According to harmonic transition-state theory on RPBE//rev-vdW-DF2, HCOOH(ad) → CHOH(ad) + O(ad) on Cp/Mo(321) (Cp precoverage 2.4 × 10¹⁴ cm⁻²) (1.67 nm² cell) (remark: the layer has a lower arrangement that the search missed; any barrier to entering the layer is left out) has a log10 γ (reaction probability per gas-phase collision with the surface, no blocking by the layer, 300 °C) of -3.1.
According to r2SCAN, an O atom (bonded to 4 In; 3.94 Å from the defect) at interstitial H (charge -1; as a hydroxyl; nearest metals Zn at 2.4 Å, In at 2.6 Å, In at 2.6 Å, In at 2.7 Å and In at 2.9 Å) in amorphous indium zinc oxide with an atomic In:Zn ratio of 5:1 (remark: not checked against measurements; a learned potential made the glass; metals trap two of the electrons, and in HSE06 such forms are almost never as stable as charge +1; includes a lasting rearrangement of the glass; without the cell's charged background, about 0.2 eV higher per unit of positive charge; with the core hole its sign may differ) has an initial-state contribution to the O 1s binding energy shift from the average over O atoms in the defect-free film of 0.48 eV and an initial-state oxygen 1s core-electron binding energy minus that of the same atom without the defect of 0.16 eV.
According to r2SCAN+rVV10 on rev-vdW-DF2 geometries, an ordered monolayer of the thiol C12H10S (R-SH → RS* + ½ H2, R = biphenyl-4-yl) on pristine Ta(110) (3.72 molecules per nm², 2 per cell) (remark: not checked against measurements; a packing with broken molecules is lower, so the layer may not last) has a ΔE_rxn per molecule (vs uncoated surface + gas, negative if favourable) of -3.70 eV.
According to optB88-vdW on rev-vdW-DF2 geometries, an ordered monolayer of the thiol C8H18S (R-SH → RS* + ½ H2, R = octyl) on pristine Al(111) (4.15 molecules per nm², 2 per cell) (remark: not checked against measurements; noisy by about 0.05 eV) has a work function Φ of the uncoated substrate of 4.21 eV.
At the r2SCAN level, a Zn atom (bonded to 4 O; 3.74 Å from the defect) at an O vacancy (charge 0; the missing O was bonded to 1 Ga and 2 Zn; nearest metals Zn at 1.4 Å, Ga at 1.7 Å, Zn at 1.9 Å, Ga at 3.1 Å and Ga at 3.4 Å) in amorphous gallium zinc oxide with an atomic Ga:Zn ratio of 1:1 (remark: not checked against measurements; a learned potential made the glass; with the core hole its sign may differ) shows an initial-state contribution to the Zn 1s binding energy shift from the average over Zn atoms in the defect-free film of 0.09 eV and an initial-state zinc 1s core-electron binding energy minus that of the same atom without the defect of 0.05 eV.
At the r2SCAN level, an O atom (bonded to 4 In; 3.20 Å from the defect) at an O vacancy (charge +2; the missing O was bonded to 4 In; nearest metals In at 2.4 Å, In at 2.4 Å, In at 2.4 Å, In at 2.5 Å and In at 3.1 Å) in amorphous In2O3 (remark: not checked against measurements; a learned potential made the glass; without the cell's charged background, about 0.2 eV higher per unit of positive charge; with the core hole its sign may differ) shows an initial-state contribution to the O 1s binding energy shift from the average over O atoms in the defect-free film of 0.11 eV and an initial-state oxygen 1s core-electron binding energy minus that of the same atom without the defect of 0.30 eV.
At the r2SCAN with a full core hole level, an O atom (neighbours Ga at 1.83 Å (which has 4 O), Zn at 1.91 Å (4 O), Zn at 1.94 Å (4 O)) in amorphous gallium zinc oxide with an atomic Ga:Zn ratio of 1:5 (defect-free, quenched sample 5, 1 eV broadening, energy scale calibrated to ZnO's measured peak) (remark: such values missed their lab check; a learned potential made the glass) shows a photon energy at which the O K-edge absorption cross section first reaches 0.25 Mb of 531.96 eV, a centre of gravity of the oxygen K-edge X-ray absorption spectrum over 528–548 eV of 538.75 eV, a photon energy of the 1st of 3 absorption maxima at the oxygen K edge of 533.7 eV, a hν at the 2nd of 3 O K-edge absorption maxima of 537.4 eV and an oxygen K-edge NEXAFS peak position (3rd peak out of 3) of 543.0 eV.
At the r2SCAN+rVV10 level, Pca2₁ ZrO2 with 3.12% Be on cation sites, compensated by vacancies on 1.56% of O sites ((001) film at 0% biaxial strain, one quasi-random Zr31BeO63 cell, uniform polarization reversal through the tetragonal structure) shows a volume per cation at the transition state of 34.04 Å3 and a theoretical band gap (at the transition state) of 4.43 eV.